Simulation summary

r²SCAN+D3(BJ) predicts that Al2N [R-3m, No. 166] has an energy of formation of -0.68 eV per atom.

RPA@r²SCAN gives GeHf2O8Sn [I-4m2, No. 119] an energy of mixing from HfGeO4 and HfSnO4 in the I41/amd structure of 15.66 meV/atom.